Computed values

1. La2NiO3F2 (space group #66), neutral missing O atom, 8h position, fractional coordinates 0, 0.23, 0.25, under oxygen-rich conditions: r2SCAN+U formation energy 5.41 eV